| Crystal | Symmetry | Case | Method | Bulk modulus [GPa] | measured |
|---|---|---|---|---|---|
| Li2TeBr6 | P-31m | - | optB88-vdW | 18 | - |
| Hf2Al | P63/mmc | - | PET-MAD-S 1.6 (machine-learned potential) | 110 | - |
| PbGe<sub>2</sub>Si<sub>3</sub>N<sub>8</sub> | R-3m, rhombohedral | - | LDA | 237 | - |
| TiPdCuAu | I-4m2 | - | PBEsol | 182 | - |
| CaIn<sub>2</sub>Te<sub>4</sub> | Cccm, orthorhombic | - | PET-OMAD-S (machine-learned potential) | 27 | - |
| TiFeIrIn | F-43m, cubic | - | HSE06 | 209 | - |
| CoNiCuAl<sub>3</sub> | P3m1, trigonal | - | PBEsol | 165 | - |
| Sn<sub>3</sub>Ge<sub>2</sub>Si<sub>3</sub> | P3m1, trigonal | - | HISS | 68 | - |
| MgAgInSn | P3m1, trigonal | - | PET-MAD-S 1.6 (machine-learned potential) | 48 | - |
| Nb<sub>3</sub>Rh | Fm-3m, cubic | - | PBEsol | 217 | - |
| Ta<sub>4</sub>WMo | P4/mmm, tetragonal | - | PBEsol | 233 | - |
| Fe | Fm-3m | at 2.5 GPa | PET-OMAD-S (machine-learned potential) | 315 | Fe (Im-3m) at ambient pressure: bulk modulus = 173 GPa (single crystal, from single-crystal elastic constants) |
| Ag2BeGeSe4 | I-42m, #121 | - | PBEsol | 62 | - |
| CuCd<sub>2</sub>InS<sub>4</sub> | I-42m, tetragonal | - | PBEsol | 68 | - |
| In<sub>2</sub>Ga<sub>4</sub>Te<sub>3</sub>SSe<sub>2</sub> | Cm, monoclinic | - | rVV10 | 24 | - |
| In2AlPSb2 | P3m1 | - | PET-OMat-S (machine-learned potential) | 45 | - |
| Ca<sub>3</sub>Al<sub>4</sub>Sn<sub>2</sub> | P-62m, hexagonal | - | PBEsol | 53 | - |
| Na<sub>2</sub>LiLu<sub>3</sub>S<sub>6</sub> | C2/m, monoclinic | - | PBEsol | 52 | - |
| PbSn5Te6 | C2/m | - | MACE-MPA-0 (machine-learned potential) | 37 | - |
| W2Ru6AlGa3 | I4mm | - | r2SCAN | 245 | - |
| Lu<sub>4</sub>Te<sub>5</sub>S | Pm, monoclinic | - | PBEsol | 34 | - |
| RuAl2 | Fddd | at 8 GPa | PET-OMAD-S (machine-learned potential) | 199 | - |
| Mn<sub>4</sub>Pt<sub>4</sub>BiSb<sub>3</sub> | P-43m, cubic | - | PET-OMat-S (machine-learned potential) | 102 | - |
| RhAgCu<sub>4</sub> | F-43m, cubic | - | HSE06 | 138 | - |